First-principles data

1. rocksalt SnTe [Fm3̄m], I incorporated on the Te sublattice (ITe), 1 in 16: PET-OMAD-S (machine-learned potential) substitution energy -0.05 eV